{"formula": "Ga5Sr(11-20) surface", "sg": "P6/mmm", "case": "6.8 Å film", "xc": "vdW-DF2", "remark": "doubtful: it includes the strain energy of another functional's geometry", "surface energy σ [J m⁻²]": 0.3}
{"formula": "InNi4Y", "sg": "F-43m", "case": "neutral interstitial nitrogen, 24-atom cell", "xc": "r2SCAN+SOC", "near-Fermi-level density of states (DOS, window half-width ≈ 0.4 eV) [states/eV per atom]": 0.730}